DFT results

monoclinic HfO2 (space group P21/c), In on Hf's site next to Nb on Hf's site, charge +1, spin 1/2, about C1 symmetry, nucleus: Hf with 7 O at 2.04 to 2.20 Å, 2.14 Å from the atom with the most spin / r2SCAN on HSE06 geometries / atomic spin population (Voronoi partitioning): -0.015 electrons